At the MS1 level, PbLiF3 in R3m shows an energy of formation of -2.52 eV/atom.

According to HSEsol+SOC, SnZnCu2Se3Te in Cm (remark: doubtful) has a calculated smallest direct gap of 0.327 eV.